An In atom (bonded to 5 O; to 4 O without the defect; 2.59 Å from the defect) at interstitial H (charge -1; as a hydroxyl; nearest metals In at 2.3 Å, In at 2.6 Å, In at 2.7 Å, In at 2.9 Å and In at 3.0 Å) in amorphous In2O3 was studied in DFT (r2SCAN) (remark: not checked against measurements; a learned potential made the glass; metals trap two of the electrons, and in HSE06 such forms are almost never as stable as charge +1; includes a lasting rearrangement of the glass; without the cell's charged background, about 0.2 eV higher per unit of positive charge; with the core hole its sign may differ), where its initial-state In 1s binding-energy shift (relative to its element's mean in the defect-free film) equals 0.41 eV and its initial-state In 1s binding-energy shift (relative to the same atom without the defect) equals -0.18 eV.